[r2SCAN] tetragonal B2CS(110) in #122, t_film = 8.8 Å: E_vac − E_VBM = 5.21 eV